Q: What does PW91 give for the PtSn4 (001) surface in Ccce, No. 68 (thickness t = 9.8 Å) (remark: doubtful: it includes the strain energy of another functional's geometry)?
A: The surface energy is 0.6 J/m2.

Task: estimate the GGA-PBEsol result for the TiRuGe (001) surface in P4/nmm, No. 129 (thickness t = 12.1 Å).
Answer: surface energy 1.0 J/m2

Q: What does LDA give for the (100) surface of MnP-type NiSi in Pnma (12.7 Å film) (remark: doubtful: it includes the strain energy of another functional's geometry)?
A: The surface energy is 2.7 J/m2.

Task: estimate the MEAM (force field) result for the NiCoAl (110) surface in F-43m, No. 216 (thickness t = 9.7 Å).
Answer: surface energy 1.1 J/m2

Task: estimate the GGA-PBEsol result for the NiAs-type SnCu (10-10) surface (thickness t = 3.6 Å).
Answer: surface energy 0.8 J/m2

Task: estimate the GGA-PBEsol result for the Ga2NP (11-20) surface in R3m, No. 160 (thickness t = 5.3 Å) (remark: doubtful: it includes the strain energy of another functional's geometry).
Answer: surface energy 0.8 J/m2

Q: What does PET-MAD-S 1.6 (machine-learned potential) give for the AuPdSn2 (11-20) surface in P-3m1, No. 164 (thickness t = 4.2 Å)?
A: The surface energy is 0.7 J/m2.

Q: What does MACE-MPA-0 (machine-learned potential) give for the orthorhombic iridium monosilicide (001) surface (thickness t = 6.3 Å)?
A: The surface energy is 2.1 J/m2.

Task: estimate the PET-OMat-S (machine-learned potential) result for the (001) surface of YB12 in Fm-3m (11.2 Å film).
Answer: surface energy 3.3 J/m2

Task: estimate the r²SCAN result for the (001) surface of MgHg2 in C2/m (6.8 Å film) (remark: doubtful: it includes the strain energy of another functional's geometry).
Answer: surface energy 0.6 J/m2

Task: estimate the GGA-PBEsol result for the W4Mo3 (101) surface in I4/mmm, No. 139 (thickness t = 9.3 Å).
Answer: surface energy 4.0 J/m2

In experiments on TiO2 (anatase, I41/amd), the mean surface energy is 0.74 J/m² (anhydrous surface).
Task: estimate the optB88-vdW result for the anatase titanium dioxide (100) surface in I41/amd, No. 141 (thickness t = 7.6 Å).
Answer: surface energy 0.8 J/m2